Computed values

With PBE+D3(BJ), we obtain for TaMoSe₄ (P6̄m2, no. 187) a cell length a of 3.352 Å and a c-axis length of 12.66 Å.
Calculations on a sheet of SnGeSe4 with DFT (PBE) yield a cell length a of 3.753 Å, a cell parameter along the b axis of 6.512 Å, an average distance from each atom to its closest neighbor of 2.629 Å, a distance between the outermost atomic planes of 3.144 Å and a mean separation ⟨d⟩ between selenium and its 3 closest neighbors of 2.669 Å.
With DFT (PBE), we obtain for Ga substituting for Al in MgAu2Al (P63/mmc) (1 in 8) a cell length a of 4.417 Å, a c-axis length of 8.720 Å, a mean distance between the dopant and its 6 nearest neighbours of 2.694 Å and a change in average atomic volume of 0.260 %.
Calculations on Se substituting for Sb (4-fold site) in β-SbO2 (C2/c) (1 in 12) with DFT (PBEsol) yield a cell length a of 12.17 Å, a cell parameter along the b axis of 4.897 Å, a c-axis length of 5.403 Å, a mean distance between the dopant and its 4 nearest neighbours of 1.896 Å and a change in average atomic volume of 1.203 %.